Calculated properties

* Pb2FeO2BrCl (space group Cm): r2SCAN+U+rVV10 electron effective mass m* 0.43 m_e
* C16H20CoO10 (space group P-1): r2SCAN+rVV10 mass density 1.81 g/cm³
* intermetallic CaY₂Ni₉ (space group R3m, rhombohedral): r2SCAN avg. Bader vol. (Ca) 12.0 Å³, avg. Bader vol. (Y) 14.5 Å³, avg. Bader vol. (Ni) 14.2 Å³
* LaIrPO (space group P4/nmm), 193Ir Mössbauer spectrum: r2SCAN isomeric shift of iridium referred to Ir metal -0.50 mm/s
* intermetallic TiRuRh₂ (space group P4/mmm, tetragonal): r2SCAN Ti 3d electron count per atom (filled states) 2.8, band center ε_3d − E_F of occupied Ti states -2.32 eV, Ru 4d electron count per atom (filled states) 7.3, band center ε_4d − E_F of occupied Ru states -2.53 eV, Rh 4d electron count per atom (filled states) 8.2, band center ε_4d − E_F of occupied Rh states -2.96 eV
* Ag₂Mo₃Te₃O₁₆ (space group C2, monoclinic): r2SCAN conduction-band effective mass along the bc-plane normal 1.7 m_e, electron mass parallel to the b-axis 2.2 m_e, m_e* along c 5.5 m_e
* cesium silver barium chloride (CsAgBaCl₄) (space group P2₁/m, monoclinic): HSE06 calculated E_g^dir 4.78 eV, calculated band-gap energy (incl. SOC) 4.70 eV
* C₄H₉CaCl₂N₃O₁₁ (space group P1̄, triclinic): HSE06 calculated energy band gap 4.9 eV
* Ba3SrS (space group Pm-3m): r2SCAN+rVV10 modulus of rigidity 10.4 GPa, Young modulus 26.1 GPa, Poisson coefficient 0.26, mass density 3.46 g/cm³, bulk modulus of elasticity 18.2 GPa, elastic anisotropy (universal index) 0.03
* tin iridium telluride (SnIr₂Te₆) (space group C2/m, monoclinic): r2SCAN+rVV10 density of states at the Fermi energy including spin-orbit interaction 0.41 per eV per atom
* RaPm2PdO5 (space group P4/mbm): r2SCAN splitting of the top two valence bands 0.00 eV
* manganese neptunium chloride (MnNpCl₅) (space group C2/c, monoclinic): r2SCAN+U+rVV10 shifted to the HSE06 gap n (E ∥ b, λ = 589 nm) 1.71, index of refraction at 589 nm for light polarized 16° from the c-axis 1.73, n(589 nm) at 45° from the a axis 1.76
* strontium nickel antimonide (SrNi₄Sb₁₂) (space group Im3̄, cubic): r2SCAN absorptive part of the interband relative permittivity at 3 eV 21, absorptive part of the interband relative permittivity at 5 eV 6.3
* intermetallic AgAu₅ (space group Cmmm, orthorhombic): r2SCAN modulus of rigidity 22.0 GPa, Young modulus 62.7 GPa, Poisson coefficient 0.43, mass density 17.3 g/cm³, bulk modulus of elasticity 145 GPa, elastic anisotropy (universal index) 1.1
* C₁₆H₁₆N₄O (space group P1̄, triclinic): r2SCAN+rVV10 N 2p electron count per atom (filled states) 3.2, occupied N 2p band centre relative to the VBM -5.87 eV
* hafnium titanium indium carbide (HfTiInC) (space group P6₃mc, hexagonal): r2SCAN real permittivity ε′ at 633 nm 6.3, ε_2 at 633 nm 20
* sodium lanthanum bismuth sulfide (Na₃LaBi₂S₆) (space group C2/m, monoclinic): r2SCAN m*_DOS (electrons) 1.9 m_e, effective conduction band density of states (300 K) 6.5e+19 per cm³, E_CB2 − E_CB1 0.55 eV, m_h* 0.93 m_e, m*_DOS,h 2.1 m_e, effective DOS N_v (T = 300 K) 7.7e+19 per cm³
* NiCo2F6 (space group P42/mnm): r2SCAN+U shifted to the HSE06 gap optical absorption edge at 1 μm⁻¹ (direct transitions only) 5.49 eV, calculated absorption onset relative to the band gap 0.38 eV, optical absorption edge at 10 μm⁻¹ (direct transitions only) 6.49 eV, direct contribution to the absorption coefficient at 589 nm 0.00 per μm, ideal solar cell efficiency η (thickness L = 0.5 μm, direct absorption) 0.0 %
* NbNiRuPt (space group Pmmm): r2SCAN elastic constant C11 398 GPa, elastic constant C12 217 GPa, elastic constant C13 190 GPa, elastic constant C22 381 GPa, elastic constant C23 180 GPa, elastic constant C33 401 GPa
* scandium cobalt aluminum silicide (Sc₃CoAl₃Si₂) (space group P6̄2m, hexagonal): r2SCAN NN Co–Al separation 2.51 angstrom, NN Al–Si separation 2.57 angstrom, NN Sc–Co separation 2.66 angstrom
* Mn₃TeO₈ (space group C2/m, monoclinic): r2SCAN+U+rVV10 NN Mn–O separation 1.91 angstrom, NN Te–O separation 1.92 angstrom
* intermetallic TiNbSn₄ (space group I4/mcm, tetragonal): r2SCAN absolute value of the nuclear quadrupole coupling constant of niobium 38.7 MHz, highest Nb NQR frequency 6.45 MHz, V_zz(Sn) -23.1 ×10²¹ V/m², η_Q(Sn) 0.40
* rubidium magnesium uranium sulfide (Rb₃Mg₂US₆) (space group C2/m, monoclinic): r2SCAN+rVV10 shifted to the HSE06 gap optical absorption edge at 1 μm⁻¹ (direct transitions only) 3.59 eV, calculated absorption onset relative to the band gap 0.79 eV, optical absorption edge at 10 μm⁻¹ (direct transitions only) 3.88 eV, direct contribution to the absorption coefficient at 589 nm 0.00 per μm, ideal solar cell efficiency η (thickness L = 0.5 μm, direct absorption) 1.6 %
* Y4GeCBi (space group Cmcm): r2SCAN real permittivity ε′ at 633 nm 8.6, ε_2 at 633 nm 11